crystal & symmetry & case & theory & remark & result \\
\hline
PtNi$_{3}$(010) surface & C2/m & t$_{film}$ = 7.8 Å & GGA-PBEsol & - & surface energy σ 2.52 J/m² \\
V$_{3}$Cr$_{3}$Mn$_{2}$ & Pmmm & neutral vacancy on the vanadium sublattice (site 2 of 3), 32-atom supercell & rev-vdW-DF2 & - & density of states N(E) averaged over approximately E$_{F}$ ± 0.4 eV 0.811 states/eV per atom \\
Cu$_{3}$Co$_{2}$Pt$_{4}$ & C2/m & - & MACE-MPA-0 (machine-learned potential) & - & ΔH$_{f}$ -0.07 eV per atom \\
fluorite-type PtSn$_{2}$ & - & - & GGA-PBEsol & doubtful & density of states N(E) averaged over approximately E$_{F}$ ± 0.4 eV 0.425 states/eV per atom \\
ordered Mg$_{0.5}$Zn$_{0.5}$O & P-6m2 & - & SCAN & - & atomic volume 11.1 Å³/atom \\
MgPt$_{2}$In(100) surface & I4/mmm & t$_{film}$ = 4.2 Å & GGA-PBEsol & doubtful & density of states N(E) averaged over approximately E$_{F}$ ± 0.2 eV 0.433 states/eV per atom \\
potassium sulfhydrate (KHS) & R3m & (11-20) face, t$_{film}$ = 12.3 Å & HISS & - & E$_{vac}$ − E$_{CBM}$ 1.34 eV \\
PbSnSSe & Cm & - & HSE06 & - & ΔH$_{f}$ -0.49 eV per atom \\
Ga$_{2}$GeO$_{5}$ & Pnnm & carbon replacing gallium (5-fold site), 1 in every 8 substituted & HSE06 & doubtful: it includes the strain energy of another functional's geometry & substitution energy 6.30 eV \\
TaW$_{2}$Mo & Immm & - & GGA-PBEsol & - & density of states N(E) averaged over approximately E$_{F}$ ± 0.2 eV 0.404 states/eV per atom; avg. Fermi velocity v$_{F}$ 7.705 10⁵ m/s; shear modulus (VRH average) 128.7 GPa; Hill-averaged Young's modulus 335.5 GPa; Poisson's ratio (Voigt–Reuss–Hill average) 0.304; aggregate compressional wave velocity V$_{P}$ 5.223 km s⁻¹ \\
HfFeCo$_{4}$ & F-43m & neutral cobalt antisite on the hafnium site, pure-element reservoirs, 24-atom supercell & r2SCAN+rVV10 & - & energy of formation 1.72 eV \\
BaHg$_{2}$(110) surface & Imma & t$_{film}$ = 4.3 Å & BEEF-vdW & doubtful: it includes the strain energy of another functional's geometry & surface energy σ 0.38 J/m² \\